Simulation summary

[r2SCAN] ZrNi2Sb (P6_3/mmc, #194), Pd dopant on a Ni site, 1 of 16 replaced: length of lattice vector a = 4.212 Å, cell parameter along the c axis = 8.332 Å, avg. dopant–NN distance (11 neighbors) = 2.793 Å, relative change in volume per atom = 1.257 %
[r2SCAN] SrCa5S6(010) surface (C2/m, #12), film 18.1 angstroms in thickness: CBM depth below vacuum = 2.35 eV
[BEEF-vdW] La4Cu4AsP3 (Imm2, #44) (remark: doubtful: it includes the strain energy of another functional's geometry): formation energy referenced to the P63/mmc phases of LaCuP and LaCuAs = 2.928 meV/atom
[HSE06] VS (P-6m2): average DOS within approximately ±0.4 eV of the Fermi level = 0.550 states/eV per atom
[r2SCAN] PtZn3(100) surface (I4/mmm, #139), film 3.7 angstroms in thickness: theoretical band gap = 0.00 eV
[HSE12s] Y3RhPd2In2Sn(010) surface (Amm2, #38), film 13.2 angstroms in thickness: work function = 3.53 eV
[r2SCAN] W3VS5Se3 (P3m1), neutral S-on-Se antisite (site 3 of 3), 36-atom cell: average DOS within approximately ±0.4 eV of the Fermi level = 0.101 states/eV per atom, spin polarisation near the Fermi level = -41.17 %, M_tot per cell = 2.905 Bohr magnetons, max. atomic spin moment ms = 0.971 Bohr magnetons
[evGW0@r2SCAN] Rb4SeTe (R-3m, #166): theoretical maximum gap around the Fermi energy = 3.406 eV, theoretical HOMO-LUMO energy gap ΔEHL = 3.406 eV
[vdW-DF-C09] TiZn3 (P6_3/mmc, #194): average DOS within approximately ±0.2 eV of the Fermi level = 0.479 states/eV per atom
[PBEsol] Rb3OI (P63/mmc), neutral I vacancy, 30-atom cell (remark: doubtful: the moment doesn't fit the electron count, so bands are partly filled on this k-mesh): theoretical maximum gap around the Fermi energy = 0.452 eV, theoretical HOMO-LUMO energy gap ΔEHL = 0.000 eV
[r2SCAN] SrGeF(11-20) surface (R-3m, #166), film 4.1 angstroms in thickness: average nearest-neighbour interatomic distance = 2.404 Å, film thickness measured between the outermost atomic centers = 2.042 Å, closest atom–atom distance = 2.394 Å
[HSE06] CoNi2Te2 (Ibam), (010) surface, 10.4 Å film: work function = 4.56 eV